formula & system & method & density of states within about 0.2 eV of the Fermi level [states/eV per atom] \\
\hline
CoNiAl2 & (110) film, about 10 Å thick, with In for the outermost Al & DFT-LDA & 0.530 \\